DFT results

| Crystal | Method | Remark | Result |
|---|---|---|---|
| a-Al0.73Si0.16Ti0.11O1.64 | r2SCAN meta-GGA | a learned potential made the glass | static dielectric constant 8.61 |
| a-Se0.51Ge0.34As0.15 | r²SCAN with HSE06's shift | a learned potential made the glass; this method failed a lab check: Tauc gap, between like materials | computed Tauc gap 1.17 eV |
| a-Ta0.91Si0.09O2.45 | r²SCAN with HSE06's shift | a learned potential made the glass | computed Tauc gap 4.75 eV; refractive index at 633 nm 2.053 |
| a-Si0.59Zr0.34Ba0.07O1.93 | r²SCAN+rVV10 | a learned potential made the glass | density 3.461 g/cm³; Young's modulus 70.4 GPa; mean coordination of the cations 4.87; mean bond length 1.946 Å; formation energy -3.20 eV/atom |
| a-Si0.37Te0.34Ge0.29 | r²SCAN with HSE06's shift | a learned potential made the glass; this method failed a lab check: Tauc gap, between like materials | computed Tauc gap 0.598 eV |
| a-Ti0.53Nb0.47O2.23 | r²SCAN with HSE06's shift | a learned potential made the glass | computed Tauc gap 4.04 eV; refractive index at 633 nm 2.328 |
| a-Sn0.55In0.23Zn0.13Hf0.09O1.76 | r2SCAN meta-GGA | a learned potential made the glass | static dielectric constant 14.4 |
| a-Se0.4Te0.28Sb0.19Ge0.13 | r2SCAN meta-GGA | a learned potential made the glass | static dielectric constant 21.1 |
| amorphous As41Se46S13 | r²SCAN+rVV10 | a learned potential made the glass | density 4.166 g/cm³; Young's modulus 14.8 GPa; mean coordination 2.42; mean bond length 2.398 Å; formation energy -0.0447 eV/atom |
| a-Al0.47Hf0.2Zr0.19Si0.14O1.77 | r²SCAN+rVV10 | a learned potential made the glass | density 5.030 g/cm³; Young's modulus 140 GPa; mean coordination of the cations 5.29; mean bond length 1.943 Å; formation energy -3.36 eV/atom |
| a-S0.71Sb0.16Ge0.13 | r2SCAN meta-GGA | a learned potential made the glass | static dielectric constant 10.5 |
| a-Te0.37Ge0.36Sb0.27 | r²SCAN with HSE06's shift | a learned potential made the glass | refractive index at 1550 nm 5.202 |